Calculated properties

La3HfBi5 in P63/mcm, Zr substituting for La, 1 in 12 / vdW-DF (remark: doubtful) / density of electronic states g(E) within roughly 0.4 eV on either side of the Fermi level: 0.375 states/eV per atom
Pt₂CuZn in I4/mmm, neutral Zn-on-Pt antisite defect (Zn_Pt), 32-site supercell / HISS / density of electronic states g(E) within roughly 0.4 eV on either side of the Fermi level: 0.226 states/eV per atom
Pt₂NiCu₅ in P4̄m2 / HSE12s (remark: doubtful: the cells may be in different spin or electronic states, so their differences needn't come from the stated change) / density of electronic states g(E) within roughly 0.4 eV on either side of the Fermi level: 0.323 states/eV per atom
CuAl2-type FeSn₂, substitutional Nb on the Fe site (Nb_Fe), with 12.5% niobium / TASK (remark: not the ground state) / density of electronic states g(E) within roughly 0.4 eV on either side of the Fermi level: 0.528 states/eV per atom / spin polarisation of the electronic states near the Fermi level: -32.95 % / net spin magnetisation per cell: 17.01 μB / highest spin magnetic moment among all atomic sites: 2.962 μB
CaRuBi₂O₈ in P2/m, neutral O monovacancy (V_O) (site 1 of 3), 24-site supercell / LDA / density of electronic states g(E) within roughly 0.4 eV on either side of the Fermi level: 0.452 states/eV per atom
Ti₃GaN₂ in P6₃/mmc, substitutional C on the N site (C_N), 1-in-16 replacement / r2SCAN / density of electronic states g(E) within roughly 0.4 eV on either side of the Fermi level: 0.464 states/eV per atom
Ag2SnBiTe4 in P2/m, Si substituting for Bi, 1 in 4 / r2SCAN+SOC (remark: doubtful) / density of electronic states g(E) within roughly 0.4 eV on either side of the Fermi level: 0.313 states/eV per atom
NiAlCu3 in Cm / LDA / density of electronic states g(E) within roughly 0.4 eV on either side of the Fermi level: 0.463 states/eV per atom
CaCu₄Al₈ in C2/m, substitutional Pb on the Al site (Pb_Al) (14-fold site), 1-in-16 replacement / LDA / density of electronic states g(E) within roughly 0.4 eV on either side of the Fermi level: 0.260 states/eV per atom
Mg₈LaZn₄ in I4/mmm / HSE12s (remark: doubtful) / density of electronic states g(E) within roughly 0.4 eV on either side of the Fermi level: 0.300 states/eV per atom
Pd₃Au₄AgSn₈ in P3̄m1, substitutional Ga on the Sn site (Ga_Sn) (site 4 of 4), 1-in-24 replacement / PBEsol / density of electronic states g(E) within roughly 0.4 eV on either side of the Fermi level: 0.375 states/eV per atom
BaAuZn₂Ge in I4mm, neutral Ba monovacancy (V_Ba), 25-site supercell / r2SCAN / density of electronic states g(E) within roughly 0.4 eV on either side of the Fermi level: 0.362 states/eV per atom